First-principles data

DFT (LDA) run on AlN [Fm-3m] finished: GH = 241.3 GPa, Hill Young's modulus EH = 560.9 GPa, C11 = 484.5 GPa, C12 = 172.8 GPa, C44 = 323.5 GPa, Hill-averaged Poisson ratio = 0.162 [expt.: AlN (P63mc): shear modulus = 131 GPa, Poisson's ratio = 0.245 (ceramic, hot pressed, nearly 100% dense); AlN (phase not stated): Young's modulus = 310 GPa (ceramic, liquid-phase sintered)]
PET-OMat-S (machine-learned potential) run on V2Pd2C [R-3m] finished: GH = 82.10 GPa, Hill Young's modulus EH = 212.9 GPa, C11 = 304.0 GPa, C12 = 107.0 GPa, C13 = 105.4 GPa, C33 = 327.8 GPa
SevenNet-l3i5+D3(BJ) (machine-learned potential) run on CsNa2LaI6 [R3, No. 146] finished: GH = 3.54 GPa, Hill Young's modulus EH = 9.77 GPa, C11 = 20.24 GPa, C12 = 14.07 GPa, C13 = 9.43 GPa, C33 = 17.06 GPa
SevenNet-0 (machine-learned potential) run on VPSe [Immm, No. 71] finished: GH = 38.53 GPa, Hill Young's modulus EH = 103.9 GPa, Hill-averaged Poisson ratio = 0.348, longitudinal acoustic velocity (polycrystalline average) = 5.331 km s⁻¹, isotropic aggregate VS = 2.574 km s⁻¹, Debye characteristic temperature from elastic data = 346.9 K
DFT-PBEsol run on InGa4Al2As7 [R3m, No. 160] finished: GH = 38.76 GPa, Hill Young's modulus EH = 97.57 GPa, C11 = 125.3 GPa, C12 = 40.90 GPa, C13 = 34.30 GPa
BEEF-vdW run on Al2SeSI2 [P-1] finished: GH = 3.79 GPa, Hill Young's modulus EH = 9.81 GPa, Hill-averaged Poisson ratio = 0.294
MACE-MPA-0 (machine-learned potential) run on ordered Ta0.25Nb0.75AsO [Cm, No. 8] finished: GH = 23.30 GPa, Hill Young's modulus EH = 63.00 GPa, Hill-averaged Poisson ratio = 0.352, longitudinal acoustic velocity (polycrystalline average) = 4.326 km s⁻¹, isotropic aggregate VS = 2.067 km s⁻¹, Debye characteristic temperature from elastic data = 251.3 K
DFT-PBEsol run on potassium hexafluoroarsenate(V) [R-3, No. 148] finished: GH = 2.96 GPa, Hill Young's modulus EH = 6.80 GPa, C11 = 7.06 GPa, C12 = -1.16 GPa, C13 = 2.19 GPa
PET-OMat-S (machine-learned potential) run on NiAuTe [F-43m, No. 216] finished: GH = 7.64 GPa, Hill Young's modulus EH = 22.35 GPa, C11 = 110.5 GPa, C12 = 90.64 GPa, C44 = 6.41 GPa, Hill-averaged Poisson ratio = 0.462
PET-MAD-S 1.6 (machine-learned potential) run on Ga4Al2As5Sb [P3m1] finished: GH = 36.78 GPa, Hill Young's modulus EH = 92.04 GPa, C11 = 113.2 GPa, C12 = 40.43 GPa, C13 = 27.42 GPa, C33 = 138.6 GPa
PET-OMAD-S (machine-learned potential) run on Ti2VMoN4 [P-6m2, No. 187] finished: GH = 192.8 GPa, Hill Young's modulus EH = 474.8 GPa, C11 = 525.8 GPa, C12 = 131.5 GPa, C13 = 178.5 GPa, C33 = 647.1 GPa
PET-OMat-S (machine-learned potential) run on ordered ZrZnAl0.5In1.5 [Fmmm, No. 69] finished: GH = 50.83 GPa, Hill Young's modulus EH = 127.7 GPa, highest Gamma-point phonon wavenumber of the calculated cell = 266.0 cm-1, alloy formation enthalpy from the P4/mmm parent compounds ZrZnAl2 and ZrZnIn2 = 24.96 meV/atom, Hill-averaged Poisson ratio = 0.256, longitudinal acoustic velocity (polycrystalline average) = 4.633 km s⁻¹